Computed values

When sulvanite copper niobium sulfide is calculated with PBEsol0, the computed widest gap near the Fermi level is 3.308 eV and the computed gap between filled and empty levels is 3.308 eV. We ran HSE06@PBE on a neutral vacancy on the selenium sublattice in wurtzite zinc selenide (P6_3mc) (36-atom cell) and found that its computed widest gap near the Fermi level is 2.664 eV and its computed gap between filled and empty levels is 2.664 eV. In the lab, undoped ZnSe (wurtzite, P63mc) shows a band gap of 2.83 eV (300 K). When substitutional indium on the silicon site (site 1 of 2) in monoclinic GeSi3O8 (P2/m) (1 in 12) is calculated with DFT (PBEsol), the computed widest gap near the Fermi level is 3.512 eV and the computed gap between filled and empty levels is 0.000 eV. When substitutional chlorine on the sulfur site (site 2 of 4) in rhombohedral Zn5S4Se (R3m) (6.25% Cl) is calculated with DFT (PBEsol), the computed widest gap near the Fermi level is 1.370 eV and the computed gap between filled and empty levels is 0.000 eV. We ran PBE0@PBE on cubic Zn4TeSe3 (P-43m) and found that its computed widest gap near the Fermi level is 2.676 eV and its computed gap between filled and empty levels is 2.676 eV. When substitutional antimony on the magnesium site in parascandolaite (potassium magnesium fluoride) (1 in 7) is calculated with revPBE, the computed widest gap near the Fermi level is 3.148 eV and the computed gap between filled and empty levels is 0.688 eV. When substitutional vanadium on the titanium site in lanthanum dititanate pyrochlore (1 in 8) is calculated with r2SCAN meta-GGA, the computed widest gap near the Fermi level is 1.580 eV and the computed gap between filled and empty levels is 0.720 eV. Measurements on undoped La2Ti2O7 (P21) find an optical gap of 4.0 eV. When orthorhombic PbBaS2O8 (Pmc2_1) is calculated with DFT (PBE), the computed widest gap near the Fermi level is 4.333 eV and the computed gap between filled and empty levels is 4.333 eV. When trigonal GaInSe2 (P3m1) is calculated with DFT-LDA, the computed widest gap near the Fermi level is 0.313 eV and the computed gap between filled and empty levels is 0.313 eV. When Sn substituting for Ga in Ga3AlN4 (P-43m) (8.33% Sn) is calculated with HSE06 hybrid DFT, the computed widest gap near the Fermi level is 3.053 eV and the computed gap between filled and empty levels is 0.000 eV. Experiment gives Al0.25Ga0.75N (alloy, amorphous) an optical gap of 4.1 eV (film, from transmission cutoff near 300 nm, UV-visible transmission). We ran DFT (PBEsol) on substitutional cadmium on the indium site (4-fold site) in monoclinic AlGaIn2O6 (Cm) (1 in 6) and found that its computed widest gap near the Fermi level is 1.134 eV and its computed gap between filled and empty levels is 0.000 eV. When monoclinic Sn4Pb2S3Se3 (Pm) is calculated with AM05, the computed widest gap near the Fermi level is 0.882 eV and the computed gap between filled and empty levels is 0.882 eV. When Al substituting for Ge in Ge3Si3N8 (P-6) (16.7% Al) is calculated with PBEsol0 (remark: doubtful), the computed widest gap near the Fermi level is 3.834 eV, the net spin moment of the cell is 0.500 μB and the largest spin moment on one atom is 0.238 μB. We ran DFT-LDA on orthorhombic Al4GaP5 (Imm2) and found that its computed widest gap near the Fermi level is 1.502 eV and its computed gap between filled and empty levels is 1.502 eV. When rhombohedral scandium aluminate (R32) is calculated with HSE06 hybrid DFT, the computed widest gap near the Fermi level is 6.374 eV and the computed gap between filled and empty levels is 6.374 eV. We ran r2SCAN+rVV10 on monoclinic Ge2HfN4 (Cc) and found that its computed widest gap near the Fermi level is 1.850 eV and its computed gap between filled and empty levels is 1.850 eV.